DFT results

Crystal  Symmetry  Theory  Remark  Effective mass of electrons [mₑ]
GaB4N3P2  Imm2  GFN1-xTB (tight binding)  -  0.63
ordered MgSiP0.5SbAs0.5  C2  HSE06  -  0.22
Ba4AsBiO  I4mm  HSE06  -  0.25
magnesium tantalum oxide (Mg2Ta2O7)  C2/m  HSEsol  -  1.75
K4Na2PSb  P-6m2  GGA-PBEsol  -  0.11
AgAuGa2Se4  P2/m  r2SCAN+D3(BJ)+SOC  -  0.73
La2CF2  P-3m1  GGA-PBEsol  -  0.67
CdBeSSe  P3m1  HSE06  -  0.26
ordered Mg0.4Zn0.6O  R3m  GGA-PBEsol  -  0.23
HfZr2SSe5  Cm  SCAN  doubtful  0.54
YAgO2  P2/m  HSE06  -  0.42
Rb3NaI4  Cmmm  TASK  -  0.38